[r²SCAN with HSE06 band edges] BiScO4 in Cmmm, Zr on Sc's site (remark: further charges may be stable): (+/0) charge transition level above the VBM = 1.74 eV, donor ionization energy (+/0) = 0.01 eV
[r²SCAN+rVV10] HgS0.257Te0.743 in F-43m, #216, configurationally random alloy: volume = 32 A^3/atom
[r²SCAN+rVV10 with HSE06 band edges] InGa2As3 in Cc, #9, interstitial As (As_i), at the allowed chemical potentials that minimize its formation energy: E_form at the VBM (q = +1) = 2.58 eV, E_form at the VBM (q = 0) = 3.24 eV, E_form at the VBM (q = -1) = 4.27 eV
[r²SCAN+rVV10] Hf2TeS6 in C2/m: ionization potential of the 2D sheet = 6.46 eV, E_vac − E_CBM (monolayer) = 4.79 eV, overall nucleus-to-nucleus thickness of the 2D sheet = 2.96 Å, layer strain upon isolation from the bulk = 0.0 %, bulk interlayer spacing = 5.98 Å, distance of closest approach between atoms of different layers = 3.57 Å
[HSE06] defect chalcopyrite ZnGa2Te4(100) surface, 2 Te termination above ZnGa2, from the bulk band edges: valence band maximum below the vacuum level = 6.0 eV
[r2SCAN] BiOSe(101) surface in I4/mmm, #139, Bi termination above O: outward relaxation of surface Bi atoms relative to the slab center = -0.23 Å
[HSE06] Sr2GdRuO6 in P21/c, (001) surface, ending in 2 O over GdRu, from the bulk band edges: electron affinity (EA) = 3.3 eV
[r²SCAN with HSE06 band edges] Ba2YTaO6 in Fm-3m, Pr on Y's site, in the growth that favours it most (remark: further charges may be stable; The perfect crystal gains by a distortion that a defect or a carrier set off in another calculation, so it is probably unstable at 0 K, and these numbers are for the undistorted form): E_form at the VBM (q = 0) = 0.24 eV